Computed values

| Crystal | Space group | Functional | Result |
|---|---|---|---|
| FeO$_4$V | I$\bar{4}$, tetragonal | r2SCAN+U | electron mass m* in the basal (ab) plane 1.9 m0 |
| ErGeTi | P4/nmm, tetragonal | r2SCAN | CIE 1976 lightness 74; CIELAB a* 2; b* (CIELAB color) -5; C* 5 |
| As$_3$GeLa$_2$Pd$_4$ | P$\bar{4}$m2, tetragonal | r2SCAN | intensity reflection coefficient at 450 nm 43 %; intensity reflection coefficient at 550 nm 47 %; intensity reflection coefficient at 633 nm 44 %; intensity reflection coefficient at 650 nm 44 % |
| ErGa2 | P6/mmm | r2SCAN | interband ε$_2$ averaged over 800–2500 nm 9.3 |